Calculated properties

trigonal LiSr₂MnH₆ [P3̄m1, #164] by r²SCAN+rVV10 -> E_f -0.49 eV/atom